## W(110) (bare) against a-Si3N4 terminated by NH2 at 4.3 per nm² and NH at 4.3 per nm², initial uptake of methoxo(methyl)bis(methylcyclopentadienyl)hafnium after the inhibitor (dimethylamino)trimethylsilane (100 Pa; a layer with a one-molecule gap in each cell wherever it stays), gas-phase precursor at a pressure of 10 Pa
transition-state theory on r²SCAN+rVV10 (no better than guessing on published processes) results
remark: this method missed its lab check on sticking probabilities; first steps on ideal surfaces, not a film's selectivity; one patch of a glass that a learned potential made; the slab has a lower form; this approach missed its lab check on selectivity; uptake on W(110) is rough
decadic logarithm of the uptake rate ratio r(W(110))/r(Si3N4) at 150 °C: 8.5
decadic logarithm of the uptake rate ratio r(W(110))/r(Si3N4) at 250 °C: 8.6